Simulation summary

Calculations on SiBr2Cl* dissociation to SiBr2* + Cl* over the hexagonal MoSi2(10-11) surface with Si termination with rev-vdW-DF2 (remark: the surface itself rearranges) yield a Cl-Si bond length in the transition state (breaking bond) of 2.80 Å, an absolute value of the transition-state imaginary frequency, frozen slab of 114 cm⁻¹, a net adsorbate charge at the transition state from Bader analysis of -0.68 e and a ΔZPE‡ (forward) of -0.02 eV.

With rev-vdW-DF2, we obtain for the dissociation of adsorbed SiHCl3 into adsorbed SiHCl2 and Cl on W(110) (remark: it probably has a faster way to split; the saddle is mainly another motion than the bond's breaking) a Cl-Si bond length in the transition state (breaking bond) of 2.08 Å, an absolute value of the transition-state imaginary frequency, frozen slab of 153 cm⁻¹, a net adsorbate charge at the transition state from Bader analysis of -0.21 e and a ΔZPE‡ (forward) of -0.01 eV.

Calculations on the bond-breaking step that turns adsorbed SiClI2 into adsorbed SiI2 plus chlorine adatom on Co/Si-terminated CoSi2(110) with rev-vdW-DF2 yield a Cl-Si bond length in the transition state (breaking bond) of 2.60 Å, an absolute value of the transition-state imaginary frequency, frozen slab of 104 cm⁻¹, a net adsorbate charge at the transition state from Bader analysis of -0.35 e and a ΔZPE‡ (forward) of -0.02 eV.

Calculations on the elementary step SiBr2Cl2* + * → SiBr2Cl* + Cl* on Mo5Si3(110) with Si termination with rev-vdW-DF2 yield a Cl-Si bond length in the transition state (breaking bond) of 2.23 Å, an absolute value of the transition-state imaginary frequency, frozen slab of 68 cm⁻¹, a net adsorbate charge at the transition state from Bader analysis of -0.28 e and a ΔZPE‡ (forward) of -0.02 eV.